As2SSc3 (space group Immm), pressurized to 10 GPa by HSE06 -> volume 18 Å³ per atom